Computed values

rhombohedral indium monosulfide (InS) [R3m] by TASK => calculated excess of the least direct gap over the band gap in TASK 0.00 eV
Cd5OS4 [I-4m2] by TASK => calculated excess of the least direct gap over the band gap in TASK 0.00 eV
cubic K₂Ge₂O₃ [I2₁3] by TASK => calculated excess of the least direct gap over the band gap in TASK 0.04 eV
trigonal barium zincate (BaZnO₂) [P3₁21] by TASK => calculated excess of the least direct gap over the band gap in TASK 0.02 eV
orthorhombic arsenic triselenide (As₂Se₃) [Pnma] by TASK => calculated excess of the least direct gap over the band gap in TASK 0.04 eV
rhombohedral SnSiAs₂ [R3m] by TASK => calculated excess of the least direct gap over the band gap in TASK 0.36 eV
tetragonal NaLi₂Ca₃Mg₃SbAs₂Te₃ [P4/nmm] by TASK => calculated excess of the least direct gap over the band gap in TASK 0.06 eV
monoclinic HfSeS₂ [P2₁/m] by TASK => calculated excess of the least direct gap over the band gap in TASK 0.08 eV
tetragonal NaBeP [P4/nmm] by TASK => calculated excess of the least direct gap over the band gap in TASK 0.08 eV
orthorhombic InSiPS [Pmn2₁] by TASK => calculated excess of the least direct gap over the band gap in TASK 0.38 eV
rhombohedral Li₆Mg₂SnS₆ [R3̄] by TASK => calculated excess of the least direct gap over the band gap in TASK 0.18 eV
tetragonal LiZn₂GaO₄ [I4̄2m] by TASK => calculated excess of the least direct gap over the band gap in TASK 0.00 eV